wurtzite AlN (P63mc), Y on Al's site next to a vacancy of N, charge +2, spin 1/2, about Cs symmetry, nucleus: Al with 4 N at 1.82 to 2.22 Å, 3.82 Å from the atom with the most spin
functional: r2SCAN on HSE06 geometries
remark: the isotropic part lacks core polarization
isotropic ²⁷Al hyperfine coupling a: -5.21 MHz
axial ²⁷Al hyperfine coupling b (A∥ = a + 2b): 1.44 MHz

alpha-Al2O3 (R-3c, rhombohedral), carbon-for-aluminum substitution neighboring a lanthanum-for-aluminum substitution, charge -2, spin 1/2, about C1 symmetry, nucleus: Al with 3 O at 1.80 to 1.88 Å and 1 C at 2.11 Å, 2.11 Å from the atom with the most spin
functional: hybrid DFT (HSE06)
remark: the isotropic part lacks core polarization
isotropic ²⁷Al hyperfine coupling a: 26.7 MHz
axial ²⁷Al hyperfine coupling b (A∥ = a + 2b): 3.83 MHz